## Bi1 Cu1 O2 (space group P2$_1$/m, #11)
r2SCAN results
high-frequency dielectric constant: 6.44
lowest optical phonon frequency ω$_{opt}$(Γ): 58 1/cm
top of the phonon spectrum at Γ with the LO–TO correction applied: 682 1/cm
mean polar phonon frequency: 99 1/cm

## UTiNb2O10 (space group Fddd)
r2SCAN results
high-frequency dielectric constant: 4.99
lowest optical phonon frequency ω$_{opt}$(Γ): 50 1/cm
top of the phonon spectrum at Γ with the LO–TO correction applied: 1014 1/cm
mean polar phonon frequency: 164 1/cm

## Au1 Cs1 P1 (space group C2/m, #12)
r2SCAN results
high-frequency dielectric constant: 7.73

## Cs2 O9 Pb2 Si3 (space group R3, #146)
r2SCAN results
high-frequency dielectric constant: 2.85
lowest optical phonon frequency ω$_{opt}$(Γ): 18 1/cm
top of the phonon spectrum at Γ with the LO–TO correction applied: 1022 1/cm

## BaCl2 (space group P4/nmm)
r2SCAN results
high-frequency dielectric constant: 3.01
lowest optical phonon frequency ω$_{opt}$(Γ): 51 1/cm
top of the phonon spectrum at Γ with the LO–TO correction applied: 236 1/cm
mean polar phonon frequency: 56 1/cm

## Br6 K1 V1 (space group Pa-3, #205)
r2SCAN results
high-frequency dielectric constant: 9.71

## Br6 Cu1 Rb2 Rh1 (space group R-3, #148)
r2SCAN results
high-frequency dielectric constant: 9.34

## B1 F6 Na3 (space group I-4, #82)
r2SCAN results
high-frequency dielectric constant: 1.79

## In1 Na1 Se2 (space group R-3m, #166)
r2SCAN results
high-frequency dielectric constant: 6.47
lowest optical phonon frequency: 95 1/cm
top of the phonon spectrum at Γ with the LO–TO correction applied: 223 1/cm
greatest of the three principal refractive indices: 2.67
average Born effective charge of In: 3.36 e

## NaN$_3$ (sodium azide) (space group Pmmn, #59)
HSE06 results
high-frequency dielectric constant: 2.36
lowest optical phonon frequency ω$_{opt}$(Γ): 93 1/cm
top of the phonon spectrum at Γ with the LO–TO correction applied: 2318 1/cm
measured: NaN3 (R-3m): electronic permittivity 2.2

## KVO$_3$ (potassium vanadium trioxide) (space group Pbcm, #57)
r2SCAN results
high-frequency dielectric constant: 3.15
lowest optical phonon frequency: 42 1/cm
top of the phonon spectrum at Γ with the LO–TO correction applied: 1018 1/cm
1/ε$_∞$ − 1/ε_0: 0.236

## Bi1 Cs3 O4 (space group Pnma, #62)
r2SCAN results
high-frequency dielectric constant: 3.07

## NaZrO(BO3) (space group Pnma)
r2SCAN results
high-frequency dielectric constant: 3.19
lowest optical phonon frequency ω$_{opt}$(Γ): -9 1/cm
top of the phonon spectrum at Γ with the LO–TO correction applied: 1388 1/cm

## Cs1 Mo1 O6 V1 (space group Ima2, #46)
r2SCAN results
high-frequency dielectric constant: 5.07
lowest optical phonon frequency: -173 1/cm
top of the phonon spectrum at Γ with the LO–TO correction applied: 957 1/cm
greatest of the three principal refractive indices: 2.41
largest principal component of the Born dynamical charge on vanadium: 6.86 e

## Bi1 Cs1 O2 (space group C2/c, #15)
r2SCAN results
high-frequency dielectric constant: 3.61
lowest optical phonon frequency ω$_{opt}$(Γ): 48 1/cm
top of the phonon spectrum at Γ with the LO–TO correction applied: 595 1/cm

## In1 O8 Ta2 Tb1 (space group P2, #3)
r2SCAN results
high-frequency dielectric constant: 4.40
lowest optical phonon frequency ω$_{opt}$(Γ): 79 1/cm
top of the phonon spectrum at Γ with the LO–TO correction applied: 823 1/cm
mean polar phonon frequency: 145 1/cm

## F5 K1 Lu1 Na1 (space group P-1, #2)
r2SCAN results
high-frequency dielectric constant: 2.07

## SbTeI (antimony telluride iodide) (space group P3m1, #156)
r2SCAN results
high-frequency dielectric constant: 12.88

## Br5 Cl3 Ta1 Tl1 (space group P1, #1)
r2SCAN results
high-frequency dielectric constant: 4.70

## B1 Se3 Tl1 (space group Cc, #9)
r2SCAN results
high-frequency dielectric constant: 7.75

## Ba1 La2 O10 Ti3 (space group Cmcm, #63)
r2SCAN results
high-frequency dielectric constant: 4.99
lowest optical phonon frequency: 63 1/cm
top of the phonon spectrum at Γ with the LO–TO correction applied: 880 1/cm

## As1 I1 Te1 (space group C2/m, #12)
r2SCAN results
high-frequency dielectric constant: 12.67

## Cl1 Sc1 Te1 (space group Cccm, #66)
r2SCAN results
high-frequency dielectric constant: 6.37

## Ca1 Mg1 N4 Zr2 (space group R3m, #160)
r2SCAN results
high-frequency dielectric constant: 7.55
lowest optical phonon frequency ω$_{opt}$(Γ): 66 1/cm
top of the phonon spectrum at Γ with the LO–TO correction applied: 778 1/cm
wavenumber of the lowest infrared-active vibration: 145 1/cm
static birefringence Δn(0): 3.45

## Bi1 S2 Sb1 Te1 (space group R3m, #160)
r2SCAN results
high-frequency dielectric constant: 17.14

## Mg2 N3 Nb1 (space group P-1, #2)
r2SCAN results
high-frequency dielectric constant: 7.90
lowest optical phonon frequency ω$_{opt}$(Γ): 112 1/cm
top of the phonon spectrum at Γ with the LO–TO correction applied: 759 1/cm
mean polar phonon frequency: 177 1/cm

## Ba1 Br2 Cl4 (space group I4/mmm, #139)
r2SCAN results
high-frequency dielectric constant: 3.57
lowest optical phonon frequency ω$_{opt}$(Γ): 39 1/cm
top of the phonon spectrum at Γ with the LO–TO correction applied: 298 1/cm

## As1 Cu1 Li2 (space group F-43m, #216)
r2SCAN results
high-frequency dielectric constant: 13.19
lowest optical phonon frequency ω$_{opt}$(Γ): 136 1/cm
top of the phonon spectrum at Γ with the LO–TO correction applied: 401 1/cm

## Cd1 P1 Sb1 Sr2 (space group Cmc2$_1$, #36)
r2SCAN results
high-frequency dielectric constant: 9.21

## K4 O1 Sb2 Sr2 (space group I4/mmm, #139)
r2SCAN results
high-frequency dielectric constant: 6.02
lowest optical phonon frequency ω$_{opt}$(Γ): 67 1/cm
top of the phonon spectrum at Γ with the LO–TO correction applied: 377 1/cm
mean polar phonon frequency: 80 1/cm

## Mo2 Na1 O8 Sc1 (space group P-3m1, #164)
r2SCAN results
high-frequency dielectric constant: 3.33
lowest optical phonon frequency ω$_{opt}$(Γ): 51 1/cm
top of the phonon spectrum at Γ with the LO–TO correction applied: 996 1/cm
mean polar phonon frequency: 176 1/cm

## O2 Pb1 Sr1 (space group R-3m, #166)
r2SCAN results
high-frequency dielectric constant: 5.49
lowest optical phonon frequency: -36 1/cm
top of the phonon spectrum at Γ with the LO–TO correction applied: 425 1/cm